amorphous In-Ga oxide (In:Ga = 1:5), H atom (neighbours Ga at 1.65 Å (which has 4 O), In at 2.01 Å (5 O); nearest O at 2.65 and 2.75 Å) at an O vacancy holding one H (charge +1; as H on metal; the missing O was bonded to 1 In and 2 Ga; nearest metals Ga at 2.0 Å, In at 2.1 Å, Ga at 3.0 Å, Ga at 3.1 Å and Ga at 3.6 Å) | HSE06 on r2SCAN geometries (remark: such values missed their lab check, which had only other elements; a learned potential made the glass) | quadrupole coupling C_Q of ²H: 0.059 MHz | field-gradient asymmetry η: 0.45
indium zinc oxide (amorphous, 5 In per 1 Zn), H atom (neighbours In at 1.91 Å (which has 5 O), In at 1.98 Å (5 O); nearest O at 2.52 and 2.63 Å) at an O vacancy holding one H (charge -1; as H on metal; the missing O was bonded to 3 In; nearest metals In at 1.8 Å, In at 2.1 Å, In at 2.4 Å, In at 3.4 Å and In at 3.6 Å) | DFT (r2SCAN) (remark: such values missed their lab check, which had only other elements; a learned potential made the glass; it may ionize in a larger cell; metals trap two of the electrons, and in HSE06 such forms are almost never as stable as charge +1) | quadrupole coupling C_Q of ²H: 0.055 MHz | field-gradient asymmetry η: 0.06
gallium zinc oxide (amorphous, 2 Ga per 1 Zn), H atom (neighbours Zn at 1.63 Å (which has 3 O), Ga at 1.79 Å (4 O); nearest O at 2.42 and 2.50 Å) at interstitial H (charge -1; as H on metal; nearest metals Zn at 1.6 Å, Ga at 1.8 Å, Ga at 2.9 Å, Zn at 3.1 Å and Zn at 3.2 Å) | DFT (r2SCAN) (remark: such values missed their lab check, which had only other elements; a learned potential made the glass; usually not the lowest form at this charge) | quadrupole coupling C_Q of ²H: 0.051 MHz | field-gradient asymmetry η: 0.64
low-density amorphous InGaZnO<sub>4</sub> (4.75 g/cm³), H atom (of a hydroxyl; nearest O at 0.976 and 3.00 Å; its O has Zn at 1.98 Å (which has 4 O), Zn at 2.10 Å (3 O), In at 2.44 Å (5 O); H at 1.71 Å) at two interstitial H from a split H2 (charge 0; as one H on metal and a hydroxyl; the metals nearest to either H are In at 1.7 Å, Zn at 2.4 Å, Zn at 2.4 Å, In at 2.8 Å and Zn at 3.4 Å) | DFT (r2SCAN) (remark: such values missed their lab check, which had only other elements; a learned potential made the glass; the structure isn't a minimum in HSE06) | quadrupole coupling C_Q of ²H: 0.269 MHz | field-gradient asymmetry η: 0.04
amorphous 4:1:1 indium-gallium-zinc oxide, H atom (neighbours In at 1.77 Å (which has 4 O), Zn at 1.96 Å (4 O); nearest O at 2.38 and 2.48 Å) at interstitial H (charge -1; as H on metal; nearest metals In at 1.8 Å, Zn at 2.0 Å, In at 2.6 Å, Ga at 3.0 Å and Ga at 3.2 Å) | HSE06 on r2SCAN geometries (remark: such values missed their lab check, which had only other elements; a learned potential made the glass; usually not the lowest form at this charge) | quadrupole coupling C_Q of ²H: 0.057 MHz | field-gradient asymmetry η: 0.18
gallium zinc oxide (amorphous, 1 Ga per 2 Zn), H atom (of a hydroxyl; nearest O at 0.980 and 2.31 Å; its O has Ga at 1.91 Å (which has 4 O), Zn at 2.06 Å (4 O), Zn at 2.15 Å (4 O)) at interstitial H (charge -1; as a hydroxyl; nearest metals Ga at 2.4 Å, Zn at 2.4 Å, Zn at 2.5 Å, Zn at 2.6 Å and Zn at 2.7 Å) | LAK on r2SCAN geometries (remark: such values missed their lab check, which had only other elements; a learned potential made the glass; metals trap two of the electrons, and in HSE06 such forms are almost never as stable as charge +1) | quadrupole coupling C_Q of ²H: 0.254 MHz | field-gradient asymmetry η: 0.06
amorphous 3:2:1 indium-gallium-zinc oxide, H atom (neighbours Ga at 1.69 Å (which has 4 O), In at 2.10 Å (5 O), In at 2.13 Å (4 O); nearest O at 2.34 and 2.45 Å) at interstitial H (charge -1; as H on metal; nearest metals Ga at 1.7 Å, In at 2.1 Å, In at 2.1 Å, In at 2.9 Å and Ga at 3.2 Å) | LAK on r2SCAN geometries (remark: such values missed their lab check, which had only other elements; a learned potential made the glass; usually not the lowest form at this charge) | quadrupole coupling C_Q of ²H: 0.038 MHz | field-gradient asymmetry η: 0.69
amorphous 10:1:1 indium-gallium-zinc oxide, H atom (of a hydroxyl; nearest O at 0.988 and 1.80 Å; its O has Zn at 2.14 Å (which has 4 O), In at 2.24 Å (6 O), In at 2.38 Å (6 O)) at interstitial H (charge -1; as a hydroxyl; nearest metals In at 2.6 Å, In at 2.6 Å, In at 2.8 Å, In at 2.9 Å and Zn at 2.9 Å) | DFT (r2SCAN) (remark: such values missed their lab check, which had only other elements; a learned potential made the glass; metals trap two of the electrons, and in HSE06 such forms are almost never as stable as charge +1; includes a lasting rearrangement of the glass) | quadrupole coupling C_Q of ²H: 0.223 MHz | field-gradient asymmetry η: 0.05
gallium zinc oxide (amorphous, 1 Ga per 5 Zn), H atom (of a hydroxyl; nearest O at 0.972 and 2.93 Å; its O has Zn at 1.98 Å (which has 4 O), Zn at 1.98 Å (4 O), Zn at 2.15 Å (5 O)) at interstitial H (charge -1; as a hydroxyl; nearest metals Zn at 2.4 Å, Zn at 2.5 Å, Zn at 2.5 Å, Zn at 2.8 Å and Zn at 3.1 Å) | LAK on r2SCAN geometries (remark: such values missed their lab check, which had only other elements; a learned potential made the glass; it may ionize in a larger cell; metals trap two of the electrons, and in HSE06 such forms are almost never as stable as charge +1) | quadrupole coupling C_Q of ²H: 0.282 MHz | field-gradient asymmetry η: 0.03
indium gallium oxide (amorphous, 3 In per 1 Ga), H atom (of a hydroxyl; nearest O at 0.987 and 1.79 Å; its O has In at 2.21 Å (which has 5 O), In at 2.22 Å (4 O)) at interstitial H (charge -1; as a hydroxyl; nearest metals In at 2.5 Å, In at 2.6 Å, In at 2.8 Å, In at 3.0 Å and In at 3.3 Å) | HSE06 on r2SCAN geometries (remark: such values missed their lab check, which had only other elements; a learned potential made the glass; it may ionize in a larger cell; metals trap two of the electrons, and in HSE06 such forms are almost never as stable as charge +1) | quadrupole coupling C_Q of ²H: 0.233 MHz | field-gradient asymmetry η: 0.06
gallium zinc oxide (amorphous, 1 Ga per 1 Zn), H atom (of a hydroxyl; nearest O at 0.981 and 1.77 Å; its O has Ga at 1.88 Å (which has 4 O), Zn at 1.94 Å (4 O)) at interstitial H (charge +1; as a hydroxyl; nearest metals Zn at 2.3 Å, Zn at 2.3 Å, Ga at 2.4 Å, Zn at 2.5 Å and Ga at 3.0 Å) | DFT (r2SCAN) (remark: such values missed their lab check, which had only other elements; a learned potential made the glass) | quadrupole coupling C_Q of ²H: 0.235 MHz | field-gradient asymmetry η: 0.07
amorphous 1:2:1 indium-gallium-zinc oxide, H atom (of a hydroxyl; nearest O at 0.994 and 1.81 Å; its O has Ga at 2.03 Å (which has 5 O), Zn at 2.04 Å (4 O), In at 2.16 Å (6 O)) at interstitial H (charge +1; as a hydroxyl; nearest metals Zn at 2.4 Å, Ga at 2.5 Å, In at 2.7 Å, Zn at 2.8 Å and Zn at 2.9 Å) | LAK on r2SCAN geometries (remark: such values missed their lab check, which had only other elements; a learned potential made the glass) | quadrupole coupling C_Q of ²H: 0.208 MHz | field-gradient asymmetry η: 0.01
amorphous In-Ga oxide (In:Ga = 1:2), H atom (neighbours Ga at 1.53 Å (which has 3 O), Ga at 1.89 Å (4 O); nearest O at 2.31 and 2.39 Å) at interstitial H (charge -1; as H on metal; nearest metals Ga at 1.5 Å, Ga at 1.9 Å, Ga at 2.8 Å, In at 3.0 Å and Ga at 3.1 Å) | DFT (r2SCAN) (remark: such values missed their lab check, which had only other elements; a learned potential made the glass; usually not the lowest form at this charge) | quadrupole coupling C_Q of ²H: 0.095 MHz | field-gradient asymmetry η: 0.22
indium zinc oxide (amorphous, 1 In per 1 Zn), H atom (neighbours Zn at 1.60 Å (which has 3 O), In at 2.02 Å (5 O); nearest O at 2.38 and 2.69 Å) at interstitial H (charge -1; as H on metal; nearest metals Zn at 1.6 Å, In at 2.0 Å, Zn at 2.4 Å, Zn at 2.7 Å and Zn at 3.1 Å) | HSE06 on r2SCAN geometries (remark: such values missed their lab check, which had only other elements; a learned potential made the glass; usually not the lowest form at this charge; includes a lasting rearrangement of the glass) | quadrupole coupling C_Q of ²H: 0.059 MHz | field-gradient asymmetry η: 0.27
indium gallium oxide (amorphous, 2 In per 1 Ga), H atom (neighbours Ga at 1.65 Å (which has 4 O), In at 2.20 Å (5 O); nearest O at 2.55 and 2.75 Å) at an O vacancy holding one H (charge -1; as H on metal; the missing O was bonded to 1 In and 2 Ga; nearest metals Ga at 1.8 Å, Ga at 2.0 Å, In at 2.4 Å, Ga at 2.8 Å and In at 3.1 Å) | DFT (r2SCAN) (remark: such values missed their lab check, which had only other elements; a learned potential made the glass; it may ionize in a larger cell; metals trap two of the electrons, and in HSE06 such forms are almost never as stable as charge +1) | quadrupole coupling C_Q of ²H: 0.066 MHz | field-gradient asymmetry η: 0.11
amorphous 2:1:3 indium-gallium-zinc oxide, H atom (of a hydroxyl; nearest O at 0.974 and 1.99 Å; its O has Ga at 2.00 Å (which has 5 O), Zn at 2.04 Å (4 O), In at 2.35 Å (6 O)) at interstitial H (charge +1; as a hydroxyl; nearest metals Ga at 2.4 Å, In at 2.5 Å, Zn at 2.6 Å, Zn at 2.7 Å and In at 3.2 Å) | HSE06 on r2SCAN geometries (remark: such values missed their lab check, which had only other elements; a learned potential made the glass; includes a lasting rearrangement of the glass) | quadrupole coupling C_Q of ²H: 0.274 MHz | field-gradient asymmetry η: 0.04
indium zinc oxide (amorphous, 1 In per 2 Zn), H atom (of a hydroxyl; nearest O at 1.003 and 1.62 Å; its O has Zn at 1.98 Å (which has 4 O), Zn at 2.07 Å (4 O), Zn at 2.08 Å (4 O)) at interstitial H (charge -1; as a hydroxyl; nearest metals Zn at 2.2 Å, Zn at 2.4 Å, Zn at 2.5 Å, Zn at 2.5 Å and Zn at 2.6 Å) | LAK on r2SCAN geometries (remark: such values missed their lab check, which had only other elements; a learned potential made the glass; it may ionize in a larger cell; metals trap two of the electrons, and in HSE06 such forms are almost never as stable as charge +1; includes a lasting rearrangement of the glass) | quadrupole coupling C_Q of ²H: 0.176 MHz | field-gradient asymmetry η: 0.08
amorphous In-Zn oxide (In:Zn = 1:5), H atom (neighbours Zn at 1.60 Å (which has 2 O), In at 1.92 Å (4 O); nearest O at 2.43 and 2.47 Å) at an O vacancy holding two H (charge 0; as two H on metals; the missing O was bonded to 2 In and 2 Zn; nearest metals Zn at 1.9 Å, In at 2.2 Å, In at 2.5 Å, Zn at 2.7 Å and Zn at 3.6 Å) | DFT (r2SCAN) (remark: such values missed their lab check, which had only other elements; a learned potential made the glass) | quadrupole coupling C_Q of ²H: 0.061 MHz | field-gradient asymmetry η: 0.45